Compound	Symmetry	System	Method	Remark	Binding energy of interstitial Cl to the vacancy (positive if they attract, without zero-point energy) [eV]	Binding energy of interstitial Cl to the vacancy (positive if they attract, with zero-point energy from r2SCAN) [eV]
ruthenium oxide (RuO₂)	P4₂/mnm, no. 136	one Cl atom captured by the Ru monovacancy, nearest neighbors of Cl: 1 O	PBEsol on rescaled r²SCAN geometries	not checked against measurements; run without spin, though r2SCAN would give the crystal moments	3.23	3.24